DFT results

At the HSE06 level, Al4Cu5Ni (Cm, monoclinic) shows a density of states within about 0.4 eV of the Fermi level of 0.253 states/eV per atom.
According to PBEsol+D3(BJ), Cu3SiTe4 (I-42m, tetragonal) has a density of states within about 0.4 eV of the Fermi level of 0.438 states/eV per atom.
At the HSE06 level, an Au dopant on a Zn site in ZnZrSc4 (P4/mmm, tetragonal) (on 1 of 4 sublattice sites) shows a density of states within about 0.4 eV of the Fermi level of 0.865 states/eV per atom.
According to LDA, BaIrNiSi2 (I-4m2) has a density of states within about 0.4 eV of the Fermi level of 0.562 states/eV per atom.
At the PBEsol level, ordered Be2Hf0.75Zr0.25 (Fmmm, orthorhombic) shows a density of states within about 0.4 eV of the Fermi level of 0.608 states/eV per atom, a shear modulus (Hill average) of 103.9 GPa, a Young's modulus (Hill average) of 245.9 GPa, a highest zone-centre vibration of the computed cell of 619.5 cm⁻¹, an energy of mixing from Be2Hf and Be2Zr in the P6/mmm structure of 0.391 meV/atom and a Poisson's ratio (Hill average) of 0.183.
At the HSE12s level, an Ag dopant on an Au site (next to 1 Au, 4 Bi, 4 Cu and 1 Sn) in BiSnCu2Au2 (I4mm, tetragonal) (on 1 of 10 sublattice sites) shows a density of states within about 0.4 eV of the Fermi level of 0.298 states/eV per atom.
According to HSE06, Mg6Pt5Ag (P2/m) has a density of states within about 0.4 eV of the Fermi level of 0.204 states/eV per atom.
At the LDA level, a Li dopant on an Ag site (site 2 of 4) in Al3Ag5 (I4mm, tetragonal) (20% Li doping) shows a density of states within about 0.4 eV of the Fermi level of 0.261 states/eV per atom.
According to r2SCAN, Ni2Pd2TiHf2Sb4 (P1, triclinic) has a density of states within about 0.4 eV of the Fermi level of 0.359 states/eV per atom.
At the PBEsol level, GaAlMn2Ge2 (Imma, orthorhombic) shows a density of states within about 0.4 eV of the Fermi level of 0.545 states/eV per atom, a spin polarisation near the Fermi level of -42.11 %, a shear modulus (Hill average) of 65.77 GPa, a Young's modulus (Hill average) of 170.1 GPa, a highest zone-centre vibration of the computed cell of 348.3 cm⁻¹ and a largest spin moment on one atom of 1.704 μB.
At the SCAN level, a Hf dopant on a Zr site in L12 Al3Zr (on 1 of 8 sublattice sites) shows a density of states within about 0.4 eV of the Fermi level of 0.407 states/eV per atom.
According to HSE06, a neutral Ru vacancy in MgRuAs (Pnma) (24-atom cell) has a density of states within about 0.4 eV of the Fermi level of 0.321 states/eV per atom.